| formula | system | functional | remark | Franck–Condon level for +2 → +1 above the valence band top of 4H-SiC [eV] | relaxation energy after the vertical transition from charge +2 to +1 [eV] | mass-weighted displacement ΔQ between charge states +2 and +1 [amu^½ Å] |
|---|---|---|---|---|---|---|
| Si substituting for C near the SiO2/4H-SiC interfaces on the (0001) and (000-1) faces, model 3 | z = 5.8 Å on the 4H-SiC side of interface 2 (C-face (000-1) 4H-SiC against SiO2), bonded to 4 Si atoms | HSE | one site in one model; one charge is only metastable; this method missed its lab check | 0.03 | 0.27 | 1.1 |